At the HSE level, Pb4FeSb6S14 [P21/c] shows a lattice constant a of 4.068 Å, a lattice constant b of 19.491 Å, a lattice constant c of 15.853 Å and a cell angle β of 92.24 degrees.